Simulation summary

Task: estimate the CHGNet 0.3.0+D3(BJ) (machine-learned potential) result for AlN [Fm-3m] (+1.5% uniaxial strain along [001]).
Answer: strain energy per atom 1.665 meV atom⁻¹ and tension-positive uniaxial stress 4.018 GPa

Q: What does DFT-r2SCAN give for NiAu₅In₄ [C2/m]?
A: The ΔEf is -0.20 eV atom⁻¹.

Task: estimate the DFT-PBEsol result for HgGeSe [Pmn21] (+1.2% biaxial strain in the (001) plane) (remark: doubtful).
Answer: strain energy per atom 1.648 meV atom⁻¹ and average in-plane stress (σxx + σyy)/2 (tensile > 0) 1.011 GPa

Task: estimate the DFT-HSE06 result for ordered Mg₀.₂Cd₀.₈O [I4/m] (-1% [100] uniaxial strain).
Answer: mean atomic volume 12.4 Å³ per atom

Task: estimate the vdW-DF3-opt2 result for D1a WNi₄.
Answer: D(E) averaged from about 0.2 eV below to about 0.2 eV above EF 0.923 states/eV per atom

Q: What does SevenNet-0 (machine-learned potential) give for Na₂LiTiCl₆ [P3̄m1]?
A: The frequency of the lowest Γ-point optical mode (negative values denote imaginary frequencies) is -56.32 cm-1.

Task: estimate the DFT-r2SCAN result for HMnOI [Pmc2₁] (biaxially strained by -3% in the (010) plane, cell otherwise fixed).
Answer: harmonic average of the effective mass of holes over crystal directions 0.499 m_0, maximum local spin moment 4.503 μB and average in-plane stress (σxx + σyy)/2 (tensile > 0) -3.372 GPa

Task: estimate the PET-OMat-S (machine-learned potential) result for MnCoAl4O8 [F-43m] (remark: not the ground state).
Answer: Voigt–Reuss–Hill shear modulus 70.68 GPa, Young's modulus E in the Hill approximation 187.9 GPa, single-crystal elastic constant C11 244.9 GPa, single-crystal elastic constant C12 153.1 GPa, single-crystal elastic constant C44 94.42 GPa and Poisson's ratio (Voigt–Reuss–Hill average) 0.330